compound, symmetry, case, theory, remark, result
2H-aluminum nitride, -, "complex of a vacancy on the Al sublattice and a Hf substitutional on Al, charge -1, spin 1/2, about C1 symmetry, nucleus: N with 4 Al at 1.88 to 1.90 Å, 2.89 Å from the atom with the most spin", PBEsol on HSE06 geometries, -, a_iso(¹⁴N) 2.96 MHz; nitrogen-14 anisotropic hyperfine parameter (A∥ − a)/2 1.97 MHz; ¹⁴N quadrupole coupling constant e²qQ/h -0.06 MHz; spin density integrated over the atom's Voronoi cell 0.036 electrons
c-boron nitride, -, "Cu substitutional on B, charge 0, spin 1, about C2v symmetry, nucleus: N with 4 B at 1.54 to 1.57 Å, 3.93 Å from the atom with the most spin, mean of 4 alike", PBEsol on HSE06 geometries, -, a_iso(¹⁴N) 1.57 MHz; nitrogen-14 anisotropic hyperfine parameter (A∥ − a)/2 0.59 MHz; ¹⁴N quadrupole coupling constant e²qQ/h -0.23 MHz; spin density integrated over the atom's Voronoi cell 0.018 electrons
β-silicon nitride, -, "complex of a B substitutional on Si and an Al substitutional on Si, charge -1, spin 1/2, about Cs symmetry, nucleus: N with 1 B at 1.63 Å, 1 Si at 1.78 Å and 1 Al at 1.90 Å, with the most spin", PBEsol on HSE06 geometries, -, a_iso(¹⁴N) 18.0 MHz; nitrogen-14 anisotropic hyperfine parameter (A∥ − a)/2 29.6 MHz; ¹⁴N quadrupole coupling constant e²qQ/h 2.92 MHz; spin density integrated over the atom's Voronoi cell 0.608 electrons
m-zirconia, -, "complex of a N substitutional on O and a N substitutional on O, charge +1, spin 1/2, on the O site with 3 Zr at a mean 2.09 Å and the O site with 3 Zr at a mean 2.09 Å, about C1 symmetry, nucleus: N with 1 N at 1.35 Å and 2 Zr at 2.11 to 2.21 Å, part of the defect and with the most spin", HSE, -, a_iso(¹⁴N) 23.3 MHz; nitrogen-14 anisotropic hyperfine parameter (A∥ − a)/2 29.1 MHz; ¹⁴N quadrupole coupling constant e²qQ/h -4.13 MHz; asymmetry parameter of the electric-field-gradient (EFG) tensor 0.16; spin density integrated over the atom's Voronoi cell 0.583 electrons; s-projected spin magnetization within the atom's PAW sphere 0.015 electrons
wurtzite gallium nitride, #186, "complex of a P substitutional on N and a B substitutional on Ga, charge +1, spin 1/2, about Cs symmetry, nucleus: N with 1 B at 1.57 Å and 3 Ga at 2.02 to 2.05 Å, 2.83 Å from the atom with the most spin, mean of 2 alike", HSE, this charge is never the stable one, a_iso(¹⁴N) 10.7 MHz; nitrogen-14 anisotropic hyperfine parameter (A∥ − a)/2 5.04 MHz; ¹⁴N quadrupole coupling constant e²qQ/h -0.96 MHz; asymmetry parameter of the electric-field-gradient (EFG) tensor 0.45; spin density integrated over the atom's Voronoi cell 0.096 electrons; s-projected spin magnetization within the atom's PAW sphere 0.005 electrons
monoclinic hafnium oxide, #14, "complex of the Cu interstitial and a N substitutional on O, charge -1, spin 1/2, on the O site with 4 Hf at a mean 2.20 Å, about C1 symmetry, nucleus: N with 1 Cu at 2.11 Å and 4 Hf at 2.14 to 2.22 Å, part of the defect, 2.11 Å from the atom with the most spin", r2SCAN on HSE06 geometries, this charge is never the stable one; in a test radical the isotropic part was over 25% off the all-electron value, a_iso(¹⁴N) 1.01 MHz; nitrogen-14 anisotropic hyperfine parameter (A∥ − a)/2 0.60 MHz
bixbyite In2O3, Ia-3, "N on O's site next to Zn on In's site, charge +1, spin 1/2, on the In site with 6 O at a mean 2.19 Å, about C1 symmetry, nucleus: N with 1 O at 1.37 Å and 2 In at 2.27 to 2.29 Å, part of the defect and with the most spin", PBEsol on HSE06 geometries, -, a_iso(¹⁴N) 20.3 MHz; nitrogen-14 anisotropic hyperfine parameter (A∥ − a)/2 30.2 MHz; ¹⁴N quadrupole coupling constant e²qQ/h -5.12 MHz; spin density integrated over the atom's Voronoi cell 0.598 electrons
Si2N2O, Cmc21, "C on N's site next to N on O's site, charge +1, spin 1/2, about C1 symmetry, nucleus: N with 1 C at 1.48 Å and 2 Si at 1.71 to 1.87 Å, part of the defect and with the most spin", HSE, -, a_iso(¹⁴N) 20.2 MHz; nitrogen-14 anisotropic hyperfine parameter (A∥ − a)/2 23.6 MHz; ¹⁴N quadrupole coupling constant e²qQ/h -3.25 MHz; asymmetry parameter of the electric-field-gradient (EFG) tensor 0.77; spin density integrated over the atom's Voronoi cell 0.455 electrons; s-projected spin magnetization within the atom's PAW sphere 0.013 electrons